DFT results

crystal, space group, system, method, remark, DOS near E_F (about ±0.2 eV) [states/eV per atom]
Ni2AuSn2, "P3m1, no. 156", at 6 GPa, HSE06, -, 0.283
CaTi2Ga4, "I4/mmm, no. 139", -, HSE06, "doubtful: the average over energy may be far from the value at the Fermi level itself, and can even change the other way", 0.596